Simulation summary

When KGa6 (Pm-3m) is calculated with r2SCAN+D3(BJ) (remark: doubtful), the density of states within about 0.2 eV of the Fermi level is 0.340 states/eV per atom.

When CoFePCl (Pmm2, #25) (on the lattice of FeCoPBr) is calculated with DFT-LDA, the density of states within about 0.2 eV of the Fermi level is 0.691 states/eV per atom and the mean Fermi velocity is 2.134 10⁵ m/s.

We ran AM05 on VMn2Ge (P4/mmm) (+1.2% biaxial strain in the (100) plane) and found that its density of states within about 0.2 eV of the Fermi level is 0.793 states/eV per atom, its mean Fermi velocity is 2.240 10⁵ m/s, its spin polarisation near the Fermi level is -68.74 % and its largest spin moment on one atom is 0.627 μB.

When Ti2Ge (I4/mcm) is calculated with r2SCAN+SOC, the density of states within about 0.2 eV of the Fermi level is 0.463 states/eV per atom.

When AgNiSn (F-43m) is calculated with r²SCAN, the density of states within about 0.2 eV of the Fermi level is 0.505 states/eV per atom, the mean Fermi velocity is 8.614 10⁵ m/s, the shear modulus (Hill average) is 26.15 GPa, the Young's modulus (Hill average) is 72.49 GPa, the elastic constant C11 is 146.5 GPa and the elastic constant C12 is 86.25 GPa.

We ran optPBE-vdW on Pd₅Pt₂ (C2/m, #12) and found that its density of states within about 0.2 eV of the Fermi level is 1.991 states/eV per atom.

We ran r²SCAN on InCuAg₂S₄ (I4̄2m, #121) (+0.8% biaxial strain in the (001) plane) (remark: doubtful: the average over energy may be far from the value at the Fermi level itself, and can even change the other way) and found that its density of states within about 0.2 eV of the Fermi level is 0.704 states/eV per atom.

We ran r²SCAN on a two-dimensional (2D) nanosheet of TaSSe (+3% uniaxial strain along a shortest lattice vector, other dimensions held) and found that its density of states within about 0.2 eV of the Fermi level is 0.820 states/eV per atom, its energy relative to the unstrained cell is 10.26 meV/atom and its uniaxial stress, positive in tension is 3.217 N/m.